Computed values

Crystal	Symmetry	Case	Method	Remark	Result
AsNaS2	P21/c	neutral point defect V_S	DFT-r2SCAN	-	change in total supercell magnetisation on introducing a vacancy 0.00 μB
Al2GeTe(110) surface	I-42d	-	the study of adsorption in HSE06+D4 (starting from r2SCAN+rVV10's structures)	-	CO adsorption energy (HSE06+D4) -0.64 eV
B4DyMo	Pbam	-	r2SCAN+rVV10	-	modulus of rigidity 205 GPa; tensile modulus 473 GPa
Ca4GeN4(11-2) surface	P21/c	-	DFT-r2SCAN	-	specific surface energy 1.0 J/m2
SrCu2O4	I41/a	(001) surface	DFT-r2SCAN	may be polar	specific surface energy 1.7 J/m2
Sr2HfS4	Pbam	-	HSEsol	-	ε_∞ 5.33; lowest Γ-point optical vibrational wavenumber 32 cm^-1; highest optical phonon frequency for q → 0 including the nonanalytic term 348 cm^-1
AgBaIn3	I4mm	neutral point defect V_In, In-rich	DFT-r2SCAN	-	defect formation energy 1.2 eV
IrSr3	Pnma	-	vdW-DF-cx	-	V/N 34 Å³/atom
Mg4Cu	C2/m	-	DFT-r2SCAN	-	magnetization M 0.0 Bohr magnetons per atom
Ba4OZn(100) surface	Cmcm	-	DFT-r2SCAN	on (100), next to Ba	r2SCAN H2* dissociation barrier 0.18 eV; dissociative adsorption barrier of gas-phase H2 (r2SCAN) 0.09 eV; r2SCAN energy of H2 fragments coadsorbed on neighboring sites -1.43 eV; r2SCAN transition-state energy for H2 dissociation 0.09 eV
Ba2O9V3	P21	element: V	PBEsol+U+V (U and V by linear response)	-	band gap calculated with PBEsol+U+V 3.62 eV
BiLi8Mg48O64Sc7	I4/mmm	-	DFT-r2SCAN	-	crystal density 3.79 g/cm³; decomposition energy (negative if stable) 38 meV atom⁻¹; crystal binding energy relative to isolated atoms 5.36 eV per atom
BaRu2Sb2	I4/mmm	-	r2SCAN+rVV10	-	magnetization M 0.0 Bohr magnetons per atom
La32SiN31	Pm-3m	(100) surface	DFT-r2SCAN	-	specific surface energy 0.6 J/m2
BeNb	Cmcm	-	DFT-r2SCAN	-	formation energy -0.1 eV per atom
Ir3Ti5(104) surface	P4/mmm	-	DFT-r2SCAN	-	E_vac − E_F 4.5 eV
Cu2GaBS4	I-4	-	DFT-HSE06	-	magnetization M 0.0 Bohr magnetons per atom
Bi8PdSr4(113) surface	Pmm2	-	DFT-r2SCAN	on the Pd side of (113), S next to Sr, H to Bi and Sr	r2SCAN energy of H2S fragments coadsorbed on neighboring sites -0.66 eV
Cd(C4H3O2N2)Cl·H2O	P21/c	-	r2SCAN+rVV10	-	modulus of rigidity 12 GPa; tensile modulus 31 GPa
Al2GdGe2	P-3m1	-	DFT-r2SCAN	-	crystal density 5.64 g/cm³; decomposition energy (negative if stable) -47 meV atom⁻¹; crystal binding energy relative to isolated atoms 4.27 eV per atom; Fermi-level density of states 0.33 per eV per atom
gamma-lithium boronitride	-	-	G0W0 from r2SCAN	-	calculated min. direct gap (G0W0, incl. SOC) 5.59 eV; lowest direct bandgap relative to the fundamental bandgap (one-shot GW with spin-orbit interaction) 0.00 eV
Cu7MgIn8Te16	I-4	(114) surface	DFT-r2SCAN	-	specific surface energy 0.3 J/m2
LiO2Tl3	C2/m	-	DFT-r2SCAN	-	separation ΔE between the top valence band and the next lower band at the hole band edge 0.71 eV
Rh7TaSe36Cl24	P1	-	r2SCAN+rVV10	the magnetic order is undecided	highest magnetic moment on any atom 0.43 μB; saturation magnetisation μ_0M_s 0.01 T